Within HSE06, a N–N defect pair (N$_{\mathrm{O}}$–N$_{\mathrm{O}}$) in ordered Hf$_{0.5}$Zr$_{0.5}$O$_{2}$ (space group Pc, #7) (chemically ordered alloy, most stable configuration at every charge state) (remark: the spin is unsure; the supercell may bias an open shell's anisotropy; its two charges lie on unlike sites or axes; not checked against measurements) is found to have a transition level above the valence band top at a hydrostatic volume change of -1.5% (+2/+1) of 2.282 eV, a transition level above the valence band top at a hydrostatic volume change of +1.5% (+2/+1) of 2.374 eV, a transition level above the valence band top at -2% biaxial strain in the (001) plane (+2/+1) of 2.216 eV, a transition level above the valence band top at +2% biaxial strain in the (001) plane (+2/+1) of 2.425 eV, a transition level above the valence band top at -1% strain under uniaxial stress along [100] (+2/+1) of 2.273 eV and a transition level above the valence band top at +1% strain under uniaxial stress along [100] (+2/+1) of 2.375 eV.